We ran HSE06 on a C_O center in HfZrO4 (hafnium zirconium oxide) (No. 7) (on the O site with 2 Hf + 2 Zr neighbours at a mean 2.19 Å, net spin 1 μB at charge -1 and 0 μB at charge -2) (remark: one charge is never the lowest (negative U); the host also self-traps holes; such energies were too low in their lab check) and found that its vertical transition energy for radiative hole capture, initial charge state -2 is 1.90 eV and its vertical hole photoionization energy of the defect in charge state -1 is 3.96 eV.
When the In_Hf-Nb_Hf complex in monoclinic HfO2 (No. 14) (net spin 1 μB at charge -1 and 2 μB at charge -2, in a metastable form at charge -1) is calculated with r2SCAN (remark: the pair isn't bound at some charges; the host also self-traps holes; such energies were too low in their lab check), the vertical transition energy for radiative hole capture, initial charge state -2 is 3.18 eV.